Simulation summary

Ag$_3$InF$_6$ in P2$_1$/c, monoclinic; r2SCAN shifted to the HSE06 gap; refractive index at long wavelengths: 1.67; electronic permittivity: 2.77; refractive index at 589 nm: 1.69; birefringence at long wavelengths: 0.019; birefringence at 589 nm: 0.021; onset of direct absorption at 1 per μm: 3.36 eV
ScZrCoPt in F$\bar{4}$3m, cubic; DFT (r2SCAN); magnetic moment: 0.0 μB per atom
MgNiPt$_2$O$_6$ in Cmmm, orthorhombic; r2SCAN+U shifted to the HSE06 gap; onset of direct absorption at 1 per μm: 3.00 eV; calculated onset above band gap: 0.31 eV; onset of direct absorption at 10 per μm: 3.37 eV; direct absorption at 589 nm: 0.00 per μm; efficiency of an ideal solar cell 0.5 μm thick by direct absorption: 4.7 %
KCaNpCl$_6$ in P$\bar{3}$1c, trigonal; r2SCAN+U; formation energy: -2.5 eV per atom